| Compound | Symmetry | Functional | Mean distance between the Ag site and its first-shell neighbors [Å] |
|---|---|---|---|
| Ni4Ag3In3 | P2/m | r²SCAN | 2.803 |